Computed values

Zn2Si2P3Sb [C2] by PET-OMat-S (machine-learned potential) -> energy of formation -0.2 eV per atom
Pd8AuSn6 [No. 148] by BEEF-vdW (remark: doubtful: it includes the strain energy of another functional's geometry) -> energy of formation -0.3 eV per atom
Cd2MgZnO4 [No. 1] by MACE-MPA-0 (machine-learned potential) -> energy of formation -1.6 eV per atom
SrPdIn4 [Cmcm] by SOGGA11 -> energy of formation -0.5 eV per atom
ordered Zr1.75Ti0.25Si [No. 38] by GGA-PBEsol -> energy of formation -0.8 eV per atom
Pt5PdTe9S3 [No. 8] by BEEF-vdW (remark: doubtful: it includes the strain energy of another functional's geometry) -> energy of formation -0.3 eV per atom
ordered SnS0.5Se0.5 [No. 26] by r²SCAN+rVV10 -> energy of formation -0.5 eV per atom
Ti2Sn [No. 194] by PET-OMAD-S (machine-learned potential) -> energy of formation -0.4 eV per atom
In5GaN4Sb2 [No. 8] by PET-OMat-S (machine-learned potential) -> energy of formation 0.1 eV per atom
Ca2ZrPt3Ge4 [No. 115] by LDA (remark: doubtful: it includes the strain energy of another functional's geometry) -> energy of formation -0.8 eV per atom
Y8ON5 [No. 65] by optB88-vdW (remark: doubtful: it includes the strain energy of another functional's geometry) -> energy of formation -2.0 eV per atom
Mg5Y [No. 123] by GGA-PBEsol -> energy of formation 0.0 eV per atom
AlTaO4 [No. 4] by GGA-PBEsol -> energy of formation -2.9 eV per atom
Ca3HfTi2Ir3Ga3 [No. 44] by TM (remark: doubtful: it includes the strain energy of another functional's geometry) -> energy of formation -0.4 eV per atom
Cd5SSeTe3 [No. 160] by r²SCAN -> energy of formation -0.6 eV per atom
Ga6P2As3Sb [No. 8] by mBEEF (remark: doubtful: it includes the strain energy of another functional's geometry) -> energy of formation -0.4 eV per atom
SrLa4Pt4 [I4/m] by BEEF-vdW (remark: doubtful: it includes the strain energy of another functional's geometry) -> energy of formation -1.0 eV per atom
MgZn2HgTe4 [No. 82] by SCAN+rVV10 -> energy of formation -0.5 eV per atom
YSeF [No. 187] by WC -> energy of formation -2.9 eV per atom
Fe12CoNiPt2 [No. 139] by PET-OMat-S (machine-learned potential) -> energy of formation 0.0 eV per atom
ordered RuGe0.2Si0.8 [No. 123] by GGA-PBEsol -> energy of formation -0.6 eV per atom
Cd3SSe2 [No. 9] by GGA-PBEsol -> energy of formation -0.6 eV per atom
MgB2F8 [No. 12] by r²SCAN+D3(BJ) -> energy of formation -3.3 eV per atom
Ba4Ca8Al3Pb [No. 8] by r²SCAN -> energy of formation -0.2 eV per atom
CaGe2P2 [No. 166] by rVV10 -> energy of formation -0.5 eV per atom
Cs2BeO2 [No. 12] by r²SCAN -> energy of formation -2.0 eV per atom
Sc2AsO [No. 166] by GGA-PBEsol -> energy of formation -2.0 eV per atom
Mg2Cd2S2TeSe [No. 6] by LDA (remark: doubtful: it includes the strain energy of another functional's geometry) -> energy of formation -0.9 eV per atom
AuBO2 [No. 15] by r²SCAN+D3(BJ) -> energy of formation -1.4 eV per atom
TaVMo [Imma] by r²SCAN -> energy of formation -0.1 eV per atom
W3RuIr2 [No. 123] by r²SCAN -> energy of formation -0.2 eV per atom
Sc2CF2 [No. 166], 2D slab, 1 layer by vdW-DF2 (remark: doubtful: it includes the strain energy of another functional's geometry) -> energy of formation -2.7 eV per atom